Calculated properties

* gaseous SiF2(OEt), name: ethoxodifluorosilicon: binary-encounter-Bethe (BEB) theory on G0W0 levels//ωB97X-D3(BJ) (remark: this method missed its lab check) maximum total ionisation cross section by electron impact 11.9 Å²
* B diffusion along the Σ7 (21-30)[0001] symmetric tilt grain boundary in hcp Ru: DFT-PBEsol (remark: the same calculation in r2SCAN missed its lab check) ΔE_seg (reference: most stable solute site in bulk Ru, negative = segregation favored) -2.08 eV
* amorphous Ga-Zn-O with Ga:Zn = 1:5, Zn atom (bonded to 4 O; 3.16 Å from the defect) at an O vacancy (charge 0; the missing O was bonded to 5 Zn; nearest metals Zn at 1.9 Å, Zn at 2.0 Å, Zn at 2.1 Å, Zn at 2.4 Å and Zn at 2.6 Å): LAK on r2SCAN geometries (remark: such values missed their lab check; a learned potential made the glass) ⁶⁷Zn C_Q 35.5 MHz
* gaseous FeF2(CO)2, name: dicarbonyldifluoroiron: binary-encounter-Bethe (BEB) theory on G0W0 levels//ωB97X-D3(BJ) (remark: not checked against measurements) electron-impact total ionization cross section (TICS) at 10 eV 0.0275 Å², electron-impact total ionization cross section (TICS) at 12 eV 0.120 Å², electron-impact total ionization cross section (TICS) at 15 eV 0.679 Å², electron-impact total ionization cross section (TICS) at 20 eV 2.39 Å², electron-impact total ionization cross section (TICS) at 30 eV 5.88 Å², electron-impact total ionization cross section (TICS) at 50 eV 9.54 Å²
* gaseous Cu(nacnac)(N2), name: (N,N'-dimethyl-2,4-pentanediiminato)(dinitrogen)copper: ωB97X-D3(BJ) net Hirshfeld charge on the Cu atom 0.38 e, Hirshfeld charge on the N,N'-dimethyl-2,4-pentanediiminato ligand -0.36 e, Hirshfeld group charge of the N≡N ligand -0.02 e
* zinc-blende SiGe, fluorine-tin pair (F_i–Sn_Ge), an ordered alloy, charge -1, C3v symmetry, local vibrational mode: the 2nd highest of 3, in a phonon gap: DFT-r2SCAN (remark: its lab check passed, but had no case like this; may depend on the cell's size and k-points) harmonic vibrational frequency 272 cm^-1, ω_harm (²⁸Si → ³⁰Si at one Si 1.80 Å from defect F) 268 cm^-1
* bare Cu(111), N atom (in a molecule with no bond to the surface; bonded to 3 C) of intact adsorbed NEt3, coverage 1.14 per nm²: PBEsol ΔSCF on r2SCAN+rVV10 geometries (remark: its lab check passed, but had no case like this; a charge-transfer final state, so the main line may lie higher) N 1s core-level binding energy relative to EF (calibrated against one experimental peak) 398.99 eV
* O vacancy near the interface of orthorhombic HfO2(100) on amorphous Al2O3, 0.1 Å from interface 2 in a-Al2O3, coordinated by 2 Al and 2 Hf: HISS (remark: one site in one model; the glass itself may hold the carrier; the same calculation in HSE06 missed its lab check) CTL (0/-1) relative to the o-HfO2 VBM 6.11 eV, CTL (-1/-2) relative to the o-HfO2 VBM 6.20 eV
* gaseous GaCl2(NC4H8), name: dichloro(pyrrolidino)gallium: binary-encounter-Bethe (BEB) theory on Hartree-Fock orbitals with an ωB97M-V threshold (remark: this method missed its lab check) maximum total ionisation cross section by electron impact 20.1 Å²
* 4H-silicon carbide (space group P63mc), silicon-silicon pair (Si_C–Si_C), 4H polytype, charge +1, spin 1/2, on the hexagonal site of C and the hexagonal site of C, about Cs symmetry, nucleus: Si with 4 C at 1.86 to 1.89 Å, 3.75 Å from the atom with the most spin, mean of 2 alike: DFT-HSE06 (remark: the isotropic part lacks core polarization) ²⁹Si isotropic hf coupling (Axx + Ayy + Azz)/3 -2.84 MHz, anisotropic ²⁹Si hyperfine constant b (A∥ = a + 2b) -0.74 MHz
* PdSi (space group Pnma), free-standing 1.36 nm diameter [010] nanowire, 34 atoms per repeat, as Pd17Si17: PBEsol on rescaled r2SCAN geometries (remark: not checked against measurements) energy per atom relative to the bulk crystal at 0 K 0.484 eV/atom, (E − E_bulk)/A at 0 K (A the nominal surface area) 1.81 J m⁻²
* CH3 adsorbed on Al-terminated θ-CuAl2(001) precovered with 3.3 dmap per nm², 1.83 nm² cell, dmap: 1-dimethylamino-2-propoxide: rev-vdW-DF2 adsorbate net charge from Bader charge analysis -0.75 e, Δφ on adsorption 0.37 eV, maximum harmonic vibrational wavenumber of the adsorbate 3035 cm^-1
* gaseous As(iPr)3, name: triisopropylarsine: binary-encounter-Bethe (BEB) theory on G0W0 levels//ωB97X-D3(BJ) (remark: not checked against measurements) E(σ_max) for electron-impact ionization 68 eV
* W2C (space group P-31m), Os migration by the vacancy mechanism, on W's site, paired with a vacancy of W: PBEsol on r2SCAN geometries (remark: not checked against measurements; activation energies built on it missed their lab check) Em along [001] 2.91 eV, Em (3D), upper bound 3.24 eV, highest saddle-point energy for solute jumps, relative to the most stable solute–vacancy pair 2.57 eV
* initially unpassivated rhodium (111) surface with chlorine adsorbed to an areal density of 8.0 atoms/nm², removal of one surface atom as RhCl(g), 0.75 nm² supercell: RPBE//r2SCAN+rVV10 (remark: not checked against measurements; an upper bound; r2SCAN+rVV10's magnetism here may be an artefact) E_removal (easiest site found, any ligands from the surface) 4.05 eV
* AlN (aluminum nitride), nitrogen-boron pair (N_i–B_Al), charge 0, spin 1/2, about Cs symmetry, nucleus: Al with 4 N at 1.86 to 1.88 Å, 2.93 Å from the atom with the most spin: PBEsol on HSE06 geometries (remark: the isotropic part lacks core polarization) ²⁷Al Fermi contact coupling A_iso -9.21 MHz, b(²⁷Al) = (A∥ − A_iso)/2 0.50 MHz